First-principles data

Within RPBE, diffusion of P along the fcc Cu Σ5 (310)[001] symmetric tilt GB (remark: the same calculation in r2SCAN missed its lab check) is found to have a [001] diffusion activation energy, migration plus any defect formation of 0.52 eV.